Computed values

Formula, Symmetry, Case, Method, Remark, Result
m-ZrO2 (space group P21/c) with substitutional Y at 3.12% of cation sites and F at 1.56% of anion sites, -, "fully relaxed Zr31YO63F supercell, one special quasi-random structure", r2SCAN meta-GGA, -, "average low-frequency dielectric constant at constant strain 19.9; ε_min^S (static, smallest principal value) 16.5; intermediate principal clamped static permittivity ε^S 20.8; maximum principal value of the clamped static dielectric tensor (constant strain) 22.3"
amorphous InGaZnO4 (cooled at 270 K/ps), -, "Zn atom (bonded to 4 O at 1.87 to 2.09 Å), defect-free, quenched sample 4", r2SCAN with semicore states, such values missed their lab check; a learned potential made the glass, C_Q (e²qQ/h) of ⁶⁷Zn 36.3 MHz
the reactant complex of the gas-phase reaction C6H5NH2 + cyclo[OSiH2OSiH2OSiH2OSiH2] → C6H5NHSiH2OSiH2OSiH2OSiH2OH, -, singlet; second reactant: a molecular model of a siloxane ring of four Si; surface modeled: silica, ωB97M-V//ωB97X-D3(BJ), not checked against measurements, relative enthalpy ΔH at 298 K (isolated reactants taken as zero) -31.4 kJ/mol
Ge_Ru defect 1.3 Å beneath the Al-terminated (100) surface of RuAl, -, -, rev-vdW-DF2, "this method missed its lab check on pure metals; metastable, as the impurity lies lower away from the site", substitution energy of Ge for Ru relative to bulk Ge and bulk Ru 1.73 eV; segregation energy relative to the equivalent site 4.3 Å below the surface (negative if this site is favored) 0.85 eV
Cu(100) with 1.0 Br/nm² on the terrace, -, "etch step *Cu + *Br → CuBr(g) (the Cu is an adatom, and takes Br from the terrace), 1.01 nm² slab cell", r2SCAN+rVV10, not checked against measurements, ΔE_rxn including desorption of the products 3.45 eV; surface reaction energy before product desorption 0.12 eV; product desorption energy 3.33 eV
clean Si0.25Ge0.75(001)-2×1, -, "band of the Si-H stretch of SiH3 bonded to Si (one mode per cell) at the reacting site after the step SiH4(g) → SiH3* + H* (at the two atoms of one dimer (bare Si and bare Si)), 2.5 nm² per periodic cell", r2SCAN+rVV10, the product may have lower forms, average bond length for the stretching mode 1.486 Å; longitudinal Cartesian force constant between the bonded atoms 16.5 eV/Å²
diamond cubic Si, Fd-3m, "complex of a B substitutional and a Ga substitutional, charge 0, C3v symmetry, local vibrational mode: the only one, 2-fold degenerate", PBEsol at r2SCAN's lattice, the structure may be metastable in r2SCAN; the ground state's spin is unsure; the structure changed as it relaxed, vibrational wavenumber in the harmonic approximation using a cell with 64 sites and a single k point 650 1/cm
decomposition of adsorbed CH2CN to adsorbed CH2 and adsorbed CN on Ni/Si-terminated NiSi(111), -, -, harmonic transition-state theory on rev-vdW-DF2, this method missed its lab check on barriers, "base-10 logarithm of the forward reaction rate constant in s⁻¹ at 200 °C -7.4; base-10 logarithm of the forward reaction rate constant in s⁻¹ at 300 °C -3.8; base-10 logarithm of the forward reaction rate constant in s⁻¹ at 400 °C -1.3; 300 °C reverse rate constant per site at unit coverages, log10(k/s⁻¹) -1.2"
"TiO2:Sn (rutile, 1 Sn_Ti in 8 f.u.)", -, "(001) film at -2% biaxial strain, space group Immm", r2SCAN+rVV10, not checked against measurements; functionals give different space groups, O character of the VBM 1; relative contribution of Ti orbitals to the CB edge 0.93; relative contribution of O orbitals to the CB edge 0.05
O vacancy near the amorphous Al2O3/amorphous InGa3Zn2O8 interface, -, "site in the amorphous Al2O3 film, 1.9 Å off interface 2, CN = 2 (Al)", r2SCAN meta-GGA, one site in one model; one charge is only metastable; not converged with the cell's size; the same calculation in HSE06 missed its lab check, +1/0 trap level above the valence band edge of amorphous InGa3Zn2O8 2.38 eV
bare TiN(100) slab, -, "reaction Mo(PhEt)2 → C16H19Mo* + H* (by C-H scission, on the surface's metal atoms; Mo(PhEt)2 = bis(ethylbenzene)molybdenum) at a full inhibitor layer of aniline (bound by aniline → C6H6N* + ½ H2; 4.5 per nm²), less one molecule per cell,, surface cell area 1.78 nm², p = 10 Pa", transition-state theory on optB88-vdW//r2SCAN+rVV10, not checked against measurements; a structure isn't fully relaxed; assumes that the H is carried off; other bonds change too; with estimated vibrations, "log10 of the net turnover frequency in s⁻¹ at 150 °C, neglecting competing reactions -8.7; log10 of the net turnover frequency in s⁻¹ at 250 °C, neglecting competing reactions -7.4; log10 of the net turnover frequency in s⁻¹ at 350 °C, neglecting competing reactions -6.5"
aqueous cleavage of the Ge-F bond of [GeF5-F]²⁻ by water, -, "3 further explicit waters, in pure water, dissociative path", LC-ωPBE-D3(BJ)/SMD//B3LYP-D4, this method missed its lab check; continuum solvation is poor at so high a charge, "ΔG(separated reactants → reactant complex) at 25 °C 13.3 kJ/mol; Gibbs energy of the first transition state relative to the separated reactants (Ge-F breaks, 25 °C) 96.0 kJ/mol; ΔG(separated reactants → intermediate) for bond cleavage without replacement at 25 °C 90.2 kJ/mol; ΔG of the product complex vs. separated reactants (25 °C) 34.5 kJ/mol"
wurtzite-type Al0.75Sc0.25N with lutetium substituted on 8.33% of the cation sites, -, "fully relaxed Al32Sc12Lu4N48 supercell, one special quasi-random structure", r2SCAN+rVV10, -, mean BEC of N perpendicular to c -2.74 e; mean transverse (Born) effective charge Z*T of N for displacement and polarization along c -2.91 e
CH2F2(ads) on bare α-phase Al2O3(0001), -, "non-dissociative adsorption, θ = 0.73 nm⁻²", RPBE-D3//r2SCAN+rVV10, not checked against measurements, binding energy to the surface (negative if bound) -0.73 eV
a-In–Ga–Zn–O with cation ratio In:Ga:Zn = 3:1:1, -, O atom (of those within 4 Å) whose 1s level changes most at an O vacancy holding two H (charge 0), r2SCAN meta-GGA, such values missed their lab check; a learned potential made the glass, "average magnitude of C_Q = e²qQ/h for ¹⁷O across 4 sites 4.20 MHz; ¹⁷O NMR quadrupolar coupling magnitude abs(C_Q), lowest of 4 sites 2.74 MHz; unsigned ¹⁷O QCC (C_Q), max. over 4 sites 5.72 MHz; ¹⁷O C_Q magnitude std. dev. (1σ, 4 sites) 1.47 MHz"
B1 MgO with 2 substitutional Be on the Mg sublattice per 16-formula-unit supercell, -, "one quasi-random cell, (001) film clamped to the lattice of TiN, space group P1, pseudocubic axes a ≤ b", PBEsol on r2SCAN+rVV10 geometries, this method missed its lab check, electronic contribution to the permittivity along a 3.20; ε∞ along b 3.22; high-frequency dielectric constant along c 3.16